{"compound": "amorphous In-Ga-Zn oxide (In:Ga:Zn = 1:1:2)", "system": "O atom (neighbours Ga at 1.85 Å (which has 4 O), In at 2.08 Å (5 O), In at 2.19 Å (4 O); 3.57 Å from the defect) at an O vacancy (charge 0; the missing O was bonded to 1 In, 1 Ga and 2 Zn; nearest metals Zn at 1.6 Å, In at 1.9 Å, Zn at 2.3 Å, Ga at 2.5 Å and Zn at 3.2 Å), 1 eV broadening, energy scale calibrated to ZnO's measured peak", "method": "r²SCAN with half a core hole", "remark": "not checked against measurements; a learned potential made the glass; it may ionize in a larger cell; includes a lasting rearrangement of the glass", "O K-edge absorption cross section at the 1st of 3 peaks [Mb]": 1.13, "O K-edge XANES peak height (absolute cross section, 2nd of 3 peaks) [Mb]": 1.15, "O K-edge absorption cross section at the 3rd of 3 peaks [Mb]": 0.42}
{"compound": "reaction Rh(cod)(Cp)* → Rh(cyclo[CCHCHCHCH])(cod)* + H* on Rh(111) precovered with 5.7 NH per nm²", "system": "1.57 nm² cell, cod: 1,5-cyclooctadiene", "method": "rev-vdW-DF2", "C-H bond length in the transition state (breaking bond) [angstrom]": 1.58, "magnitude of the imaginary vibrational wavenumber at the saddle point, slab kept rigid [cm⁻¹]": 741, "net Bader charge on the adsorbate in the activated complex [e]": -0.15, "E_ZPE(TS) − E_ZPE(IS) [eV]": -0.21}
{"compound": "amorphous Si3N4, surface groups: 4.3 NH2/nm² + 4.3 NH/nm²", "system": "reaction Mo(CO)6 → Mo(CO)5* + CO at a full inhibitor layer of 1,2,4-triazole (bound by triazole + NH2* → C2H2N3* + NH3; 3.4 per nm²), less one molecule per cell,, supercell area 1.16 nm², p_gas = 10 Pa", "method": "transition-state theory on HSE06-D3(BJ)//r²SCAN+rVV10", "remark": "not checked against measurements; its edge-sharing tetrahedra may be unusually reactive; one patch of a glass that a learned potential made; the slab has a lower form; with estimated vibrations", "log10 of net reaction events per site per second at 150 °C, disregarding competing reactions": -11.1, "log10 of net reaction events per site per second at 250 °C, disregarding competing reactions": -9.0, "log10 of net reaction events per site per second at 350 °C, disregarding competing reactions": -7.6}
{"compound": "an isolated pair of neutral Ar and I atoms", "system": "lowest electronic state found, positive if the I end is positive", "method": "scalar-relativistic r²SCAN", "dipole moment at a separation of 0.25 Å [D]": 2.14, "dipole moment at a separation of 0.3 Å [D]": 1.06, "dipole moment at a separation of 0.35 Å [D]": 1.89, "dipole moment at a separation of 0.4 Å [D]": -4.02, "dipole moment at a separation of 0.45 Å [D]": -4.23, "dipole moment at a separation of 0.5 Å [D]": -4.32}
{"compound": "[Sb(OH)4]⁻ + H4SiO4 = [Sb(H2SiO4)(OH)2(H2O)]⁻ + H2O (aqueous)", "system": "ligand, in any protonation state: silicate", "method": "ωB97M-V/SMD//B3LYP-D4 with 12 explicit outer waters", "remark": "not checked against measurements, and ωB97M-V/SMD's mean absolute error on binding constants is 1.8 log units", "log10 equilibrium constant (25 °C)": 4.1, "standard reaction Gibbs energy at 25 °C [kJ mol⁻¹]": -23.2}
{"compound": "SiH2N(C(CH3)(NCH3))(CH3) adsorbed on Ni/Si-terminated NiSi(111)", "method": "rev-vdW-DF2", "remark": "this method missed its lab check", "E_form using CH4, NH3, SiH4 and H2 gases as references [eV]": 1.74}
{"compound": "zinc-blende BAs", "system": "interstitial Li atom (Li_i), net charge +1 per defect, number density 1 x 10^20/cm^3, scattering by free charge carriers excluded", "method": "HSE06 (partly with r²SCAN force constants) + T-matrix and Boltzmann transport", "remark": "the same calculation in r2SCAN missed its lab check on dopants that give free carriers", "lattice thermal conductivity κ_L at room temperature with the defect modeled as a massless force-constant perturbation [W m-1 K-1]": 354}
{"compound": "Cu cluster with 4 atoms on Cu(100)", "system": "minimum-energy surface-parallel geometry", "method": "r²SCAN+rVV10", "minimum Cu–Cu distance within the cluster [angstrom]": 2.46, "minimum distance to surface Cu atoms [angstrom]": 2.40, "Bader charge transfer from the cluster to the support (positive when the cluster loses electrons) [e]": -0.07, "net spin magnetization of the cluster by Hirshfeld partitioning [Bohr magnetons]": 0.0, "E_adh (vs. isolated cluster at its as-adsorbed geometry, positive if bound) [eV]": 9.31}